Computed values

According to GGA-PBEsol, substitutional arsenic on the selenium site in MnFe3Se4 (P-42m) (site fraction 1/16) has a density of states within about 0.4 eV of the Fermi level of 0.997 states/eV per atom, a spin polarisation near the Fermi level of -30.19 %, a net spin moment of the cell of 3.198 μB and a largest spin moment on one atom of 2.213 μB.

At the HSE level, the Sc3Sb2S(11-20) surface (P-3m1) (film thickness 5.9 Å) shows a work function of 3.9 eV.